Computed values

## ZnInPO (Pmc21), -2.25% uniaxial strain along [100]
LAK results
remark: doubtful: the gap is so narrow that the bands may be crossed or inverted
theoretical Eg (direct): 0.142 eV

## W3Ru3AgAl (Pmm2)
TM results
ΔEf: 0.3 eV per atom